Compound; System; Theory; Remark; Ground-state multiplicity
gaseous NiH(dmamp)⁻; anion of: (1-dimethylamino-2-methyl-2-propoxo)hydridonickel; ωB97M-V//ωB97X-D3(BJ); -; 2
gaseous Mo(CH3S)Cl3; -; ωB97M-V//ωB97X-D3(BJ); -; 3
gaseous W(CO)5(PH3)⁻; in loosely held pieces, anion of: pentacarbonyl(phosphine)tungsten; ωB97M-V//ωB97X-D3(BJ); -; 2
gaseous Co(PF3)4; -; ωB97M-V//ωB97X-D3(BJ); -; 2
gaseous Ni(acac)(CH3); acac: acetylacetonate; ωB97M-V//ωB97X-D3(BJ); -; 3
gaseous Co((CH3)3CNH)(CO)3; -; ωB97M-V//ωB97X-D3(BJ); a ground state's spin is unsure; 3
gaseous Mo((CH3)3CNH)Br3; -; ωB97M-V//ωB97X-D3(BJ); -; 3
gaseous IrO(acac)(cod); acac: acetylacetonate, cod: 1,5-cyclooctadiene; ωB97M-V//ωB97X-D3(BJ); -; 3
gaseous NiH(SH)Cl2; -; ωB97M-V//ωB97X-D3(BJ); "spin-contaminated; a species has a lower, rearranged form"; 1